DFT results

According to PBE, Ge₃Si₃N₈ (R3̄m) (remark: doubtful) has an energy of formation of -0.36 eV per atom.
According to LDA, TiPbSr₂O₆ (I4/m) (remark: doubtful: it includes the strain energy of another functional's geometry) has an energy of formation of -2.76 eV per atom.
According to r2SCAN, Ga₃InAl₂N₃Sb₃ (P31m) has an energy of formation of -0.21 eV per atom.
At the r2SCAN level, AlScN₂ (R3̄m) shows an energy of formation of -1.73 eV per atom.
At the PBEsol level, VTiO₄ (I4̄m2) shows an energy of formation of -2.77 eV per atom.
At the PBE level, WLaSb₃ (Pbcm) shows an energy of formation of -0.35 eV per atom.
According to rVV10, AgAuTcCl6 (R3) has an energy of formation of -0.61 eV per atom.
At the PET-MAD-S 1.6 (machine-learned potential) level, SnBr₂ (Pnma) (remark: doubtful: it includes the strain energy of another functional's geometry) shows an energy of formation of -0.93 eV per atom. In the lab, SnBr2 (Pnma) shows a formation enthalpy of -62.15 kcal/mol (298 K).